Calculated properties

[PBEsol] BaCuSn₂Ge [I4mm, no. 107]: bulk modulus = 61 GPa
[PBEsol] GaSbNP [P3m1, no. 156]: bulk modulus = 65 GPa
[PBEsol] Pd₇In [Fm3̄m, no. 225]: bulk modulus = 189 GPa
[PET-OMat-S (machine-learned potential)] ZrPdAl [P6₃/mmc, no. 194]: bulk modulus = 125 GPa
[r2SCAN] TaAgPd [Ama2, no. 40]: bulk modulus = 193 GPa
[PBEsol] In4P3As [P3m1]: bulk modulus = 63 GPa
[PET-OMAD-S (machine-learned potential)] Hg₂Zn₃S₄Se [R3m, no. 160]: bulk modulus = 65 GPa
[PET-OMAD-S (machine-learned potential)] Rb₄KH₅ [R3̄m, no. 166]: bulk modulus = 14 GPa